Computed values

Si (silicon), Ge-vacancy complex, charge -1, spin 3/2, about C3v symmetry, nucleus: Si with 4 Si at 2.36 to 2.37 Å, 6.54 Å from the atom with the most spin, mean of 3 alike / PBEsol on HSE06 geometries (remark: the ground state is unsure) / net spin within the atom's Voronoi cell 0.030 electrons
bare Ge(100), with buckled dimers (p(2×2)), Ge2H6 adsorbed, 1.28 nm² cell / r²SCAN+rVV10 / energy of molecular adsorption, with negative values meaning bound -0.61 eV
clean (110) facet of W, MoO2Cl2 adsorbed on a full inhibitor layer of 3-hexyne (bound by hexyne → C6H9* + ½ H2; 3.4 per nm²), less one molecule per cell,, 1.48 nm² cell, gas at 10 Pa / transition-state theory on r²SCAN+rVV10 (remark: not checked against measurements; with estimated vibrations) / log10 θ_mol,eq (fractional, non-reactive) at 400 °C 0.0
amorphous Si2N2O (1.7 NH2/nm², 3.4 OH/nm², 3.4 NH/nm²), reaction O-[C3H9Si]* + MoO2Cl2 → O-MoOCl2(O[C3H9Si])* at a full inhibitor layer of (dimethylamino)trimethylsilane (bound by SiMe3(NMe2) + H* → SiC3H9* + C2H7N; 2.5 per nm²), less one molecule per cell,, 1.18 nm² cell / optB88-vdW//r²SCAN+rVV10 (remark: not checked against measurements; an unconfirmed saddle; its edge-sharing tetrahedra may be unusually reactive; one patch of a glass that a learned potential made; the slab has a lower form) / transition-state energy referenced to the reactants at infinite separation 1.05 eV / activation barrier relative to the adsorbed state 2.19 eV
decomposition of the RhH adsorbate to Rh and H adatoms on rhodium (111) / r²SCAN+rVV10//rev-vdW-DF2 (remark: this method puts whole depositions too far uphill; the slab's lower magnetic state isn't used) / energy of reaction with all species adsorbed separately 0.04 eV
CH3CH2CH3 adsorbed on Si-terminated hexagonal MoSi2(10-11) / r²SCAN+rVV10//rev-vdW-DF2 (remark: the same calculation in rev-vdW-DF2 missed its lab check) / E_ad (negative = bound) -0.33 eV / formation energy (reference species: CH4(g), H2(g)) 1.18 eV
am-InGaZnO4, O atom (bonded to 1 In, 1 Ga and 2 Zn; 2.73 Å from the defect) at interstitial H (charge -1; as H on metal; nearest metals Zn at 1.6 Å, Zn at 1.8 Å, In at 2.7 Å, In at 2.7 Å and Zn at 3.2 Å) / LAK on r²SCAN geometries (remark: such values missed their lab check; a learned potential made the glass; usually not the lowest form at this charge; includes a lasting rearrangement of the glass) / ¹⁷O C_Q 3.41 MHz
gaseous Al(NMe2)2, name: bis(dimethylamido)aluminium / ωB97X-D3(BJ) / zero-point energy 4.498 eV
single Ru adatom on Mo(110) with Ni in a quarter of its top layer / transition-state theory on RPBE with r²SCAN+rVV10's prefactor (remark: not checked against measurements; the added element's arrangement is assumed) / hopping rate per path in the easiest direction at 25 °C 3.1 s⁻¹ / hopping rate per path in the easiest direction at 100 °C 760 s⁻¹ / hopping rate per path in the easiest direction at 250 °C 400000 s⁻¹ / hopping rate per path in the easiest direction at 400 °C 1.3e+07 s⁻¹
NH2/H-terminated AlN(10-10) (one NH2 on each top-layer Al, one H on each top-layer N), S atom (in SH, which has no bond to the surface; bonded to H; accepting 5 H bonds from N) of reacted H2S (split into SH (with no bond to the surface) and H (on N)), coverage 1.08 per nm² / r²SCAN on r²SCAN+rVV10 geometries (remark: other products may be lower) / net Bader charge of the sulfur atom in the ground state -0.57 e / Bader charge of S with the core hole (hole charge included) -0.33 e / core-hole-induced increase in the adsorbate's Bader electron count (overestimates CT) 0.23
[Co(H2O)6]²⁺ complex in water, octahedral, quartet / B3LYP-D4/C-PCM with no outer waters / largest harmonic wavenumber 3825 cm⁻¹
InAs (indium(III) arsenide) (space group #216), N_As at the ISF on the (111) plane, charge 0 / HSE06 on r²SCAN geometries (VASP) (remark: not checked against measurements) / segregation energy at the site closest to the fault plane (negative = bound) -0.007 eV / segregation energy at the lowest-energy site near the fault (negative = bound) -0.010 eV
amorphous La2O3, reaction La-O + HF → La-F + H-O of one molecule with one La-O bond, at one 2.39 Å bond picked for a low transition state and for a low product, with the attacked La bonded to 6 O, and the leaving O to 3 La at angles of 105° and 106° to the bond / r²SCAN on r²SCAN+rVV10 geometries (remark: the same calculation in r2SCAN+rVV10 missed its lab check on reaction energies; a learned potential made the glass; other bonds change too; the search is unsure in glasses with a metal; the molecule falls apart with no barrier; the attacked bond doesn't fully break) / reaction energy relative to the gas-phase molecule and the pristine glass (negative = exothermic) -3.02 eV
α-cristobalite SiO2(101) with 2.4 OSiMe3 and 2.4 OH per nm², surface C atom (bonded to 3 H, and to C of the adsorbate; 1.8 Å above the adsorbate-free surface's top heavy atom) beside reacted 3-hexyne (turned into C7H13 (with CH3 from the slab, on Si)), coverage 0.61 per nm² / r²SCAN+rVV10 (remark: one of several forms of this termination; other products may be lower) / minimum bond distance r_min(C–H) 1.09 Å / maximum C–H bond length 1.10 Å / d(C–C) to the adsorbate 1.50 Å
amorphous In-Ga-Zn-O (In:Ga:Zn = 1:1:4), O atom (bonded to 2 In, 1 Ga and 1 Zn; 3.74 Å from the defect) at interstitial H (charge -1; as a hydroxyl; nearest metals Ga at 2.5 Å, Zn at 2.6 Å, Zn at 2.6 Å, In at 2.6 Å and Zn at 2.7 Å) / LAK on r²SCAN geometries (remark: such values missed their lab check; a learned potential made the glass; it may ionize in a larger cell; metals trap two of the electrons, and in HSE06 such forms are almost never as stable as charge +1) / ¹⁷O C_Q 1.86 MHz
freestanding (001)-oriented HfO2 thin film 6 cation layers thick, cut from the ferroelectric orthorhombic Pca2_1 phase, polar axis c, 1×2 cell, with 2 × (OH⁻ added on the positive face and H⁺ added on the negative face), doped with 2 Dy for Hf and 1 O vacancy per 52 Å² cell, dopants in the middle layers / r²SCAN on r²SCAN+rVV10 geometries (remark: not checked against measurements; the doped film is only metastable) / solution energy (taking up bixbyite Dy2O3 and giving off monoclinic HfO2) -0.143 eV per Dy